First-principles data

compound  space group  system  functional  remark  work function [eV]
Ti5Co6Cu  Immm  (001) surface, 18.1 Å film  vdW-DF-cx  -  3.96
WReSSe3  Pmn21  sheet, 1 layer  HSE06+D3(BJ)  doubtful: the cells may differ in a second way, such as a distortion that only some of them made, so their differences needn't come from the stated change  4.41
trigonal Au6GeBi2  P-3m1  (10-10) facet, 10.1 Å thick  LDA  -  4.93
hexagonal VTa3N4  P-6m2  (11-20) facet, 5.8 Å thick  r2SCAN  -  4.29
tetragonal HfGeS  P4/nmm  (100) facet, 5.4 Å thick  HSE06  -  4.42
orthorhombic PdLa2Ca  Pnma  (001) facet, 9.6 Å thick  PBEsol  -  3.07
tetragonal Cu3AuPd2  P4/mmm  (110) facet, 6.4 Å thick  PBEsol  -  5.17
ErPd2Sn  -  (110) film, about 9 Å thick, with Y for the outermost Er  PBEsol  -  3.40